DFT results

At the AM05 level, La$_{4}$Al$_{2}$O [I4/mmm, No. 139] shows an electronic DOS in a window of about ±0.4 eV centered on the Fermi energy of 1.005 states/eV per atom. According to rev-vdW-DF2, a cadmium-on-bismuth substitution (CdBi) (5-fold site) in Ba$_{2}$SrPd$_{4}$Bi$_{3}$ [C222, No. 21] (1 in 9) has an electronic DOS in a window of about ±0.4 eV centered on the Fermi energy of 0.465 states/eV per atom.